DFT results

DFT-HSE06 gives Sc on Si's site next to interstitial O in 4H-SiC (P63mc) (4H polytype, charge 0, spin 1/2, on the quasi-cubic site of Si, about Cs symmetry, nucleus: Si with 4 C at 1.84 to 1.93 Å, 4.8 Å from the atom with the most spin) (remark: the isotropic part lacks core polarization) a ²⁹Si a_iso of -7.73 MHz and a ²⁹Si anisotropic HFCC A_aniso (A∥ = A_iso + 2A_aniso) of -1.60 MHz.